Computed values

VTl3Se4 in Pnma, No. 62; HSE06; theoretical minimum direct band gap: 2.19 eV; theoretical band gap in the presence of spin-orbit coupling: 2.11 eV
FeLaSi3 in I4mm, No. 107; r2SCAN; theoretical band gap Eg: 0.00 eV
Bi4Ba3O12 in Pmm2, No. 25; r2SCAN; shear modulus: 66 GPa; modulus of elasticity: 167 GPa
InS2 in R3m; rev-vdW-DF2; magnetic moment: 0.00 Bohr magnetons per atom